1. clean (0001) surface of ruthenium, reaction [C6H5N]H* + Ru(dmpd)2 → [C6H5N]Ru(dmpd)* + Hdmpd (Ru(dmpd)2 = bis(2,4-dimethylpentadienyl)ruthenium) at a full inhibitor layer of aniline (bound by aniline → C6H6N* + ½ H2; 1.9 per nm²), slab cell with a surface area of 1.57 nm²: optB88-vdW//r²SCAN+rVV10 (remark: not checked against measurements; a spectator ligand has slipped on or left its metal) transition-state energy (relative to the separated reactants) 1.22 eV, activation barrier (from the adsorbed state) 2.39 eV, reaction energy (from the separated reactants to the separated products) -0.58 eV
2. amorphous SiO2 surface bearing 4.1 OH groups per nm², reaction O-[C3H9Si]* + MoO2Cl2 → O-MoO2Cl* + [C3H9Si]Cl at a full inhibitor layer of (dimethylamino)trimethylsilane (bound by SiMe3(NMe2) + H* → SiC3H9* + C2H7N; 2.8 per nm²), less one molecule per cell,, slab cell with a surface area of 1.45 nm²: ωB97M-V//r²SCAN+rVV10 (remark: not checked against measurements; one patch of a glass that a learned potential made; the slab has a lower form) transition-state energy (relative to the separated reactants) 0.82 eV, activation barrier (from the adsorbed state) 1.32 eV, reaction energy (from the separated reactants to the adsorbed products) -0.49 eV, reaction energy (from the separated reactants to the separated products) 0.23 eV
3. clean (110) surface of tungsten, reaction Mo(CO)6 → Mo(CO)5* + CO* at a full inhibitor layer of hexanethiol (bound by HexSH → C6H13S* + ½ H2; 6.1 per nm²), slab cell with a surface area of 1.48 nm²: r²SCAN+rVV10 (remark: not checked against measurements; other bonds change too; the inhibitors move aside, over an unknown barrier; the top may be a constrained point on the way into the layer) transition-state energy (relative to the separated reactants) 2.44 eV, shift of the transition-state energy by the inhibitor (inhibited less uninhibited surface, each at its best site) 8.04 eV
4. clean (110) surface of molybdenum, reaction [C2H5O]* + Mo(CO)6 → [C2H5O]Mo(CO)5* + CO at a full inhibitor layer of ethanol (bound by EtOH → C2H5O* + ½ H2; 5.9 per nm²), slab cell with a surface area of 1.54 nm²: optB88-vdW//r²SCAN+rVV10 (remark: not checked against measurements; the top may be a constrained point on the way into the layer) transition-state energy (relative to the separated reactants) 1.63 eV
5. bare TiN(100) surface, reaction [C4H9O3P]H* + HfCl4 → [C4H9O3P]HfCl3* + HCl at a full inhibitor layer of butylphosphonic acid (bound by BuPO3H2 → PC4H10O3* + ½ H2; 5.6 per nm²), less one molecule per cell,, slab cell with a surface area of 1.78 nm²: r²SCAN+rVV10 (remark: not checked against measurements; an unconfirmed saddle) transition-state energy (relative to the separated reactants) 1.21 eV, activation barrier (from the adsorbed state) 1.69 eV
6. amorphous Al2O3 with 7.2 OH per nm², reaction [C2H5S]* + MoO2Cl2 → Cl* + [C2H5S]MoO2Cl at a full inhibitor layer of ethanethiol (bound by EtSH + OH* → C2H5S* + H2O; 4.5 per nm²), less one molecule per cell,, 1.11 nm² cell: ωB97M-V//r²SCAN+rVV10 (remark: not checked against measurements; one patch of a glass that a learned potential made; the slab has a lower form) transition-state energy (relative to the separated reactants) -0.53 eV, activation barrier (from the adsorbed state) 0.63 eV, reaction energy (from the separated reactants to the adsorbed products) -1.13 eV, reaction energy (from the separated reactants to the separated products) -0.26 eV
7. amorphous Si3N4 with 4.3 NH2 and 4.3 NH per nm², reaction RuO4 → RuO4* (in which the surface's Si-N bond parts) at a full inhibitor layer of butylamine (bound by BuNH2 → C4H11N*; 1.7 per nm²), less one molecule per cell,, 1.16 nm² cell: HSE06-D3(BJ)//r²SCAN+rVV10 (remark: not checked against measurements; a lower path may exist; from a constrained structure, not a true saddle; its edge-sharing tetrahedra may be unusually reactive; one patch of a glass that a learned potential made; the slab has a lower form) transition-state energy (relative to the separated reactants) 0.94 eV, shift of the transition-state energy by the inhibitor (inhibited less uninhibited surface, each at its best site) 0.38 eV